With r²SCAN on r²SCAN+rVV10 geometries, we obtain for one Ne atom in organosilica glass (SiCOH) with Si:CH3 = 3:1 (model composition Si30C10O55H30) (lowest-energy site in one cell, centered 2.84 Å from the nearest atom of the pristine glass, shortest contact Ne–H 2.84 Å) (remark: not checked against measurements; the glass is a bond-switching model) a solution energy (from the free gas, negative if bound) of -0.06 eV.